crystal  space group  system  method  remark  result
La8AsSe4S3  R-3m  neutral S vacancy, 32-atom cell, from the pure elements  DFT-PBEsol  -  formation energy E_f 5.11 eV
trigonal Sr₃Ca₅LuAs₆  No. 157  middle pair  DFT-HSE06  doubtful: it includes the strain energy of another functional's geometry  E(pair) − E(isolated defects) 0.070 eV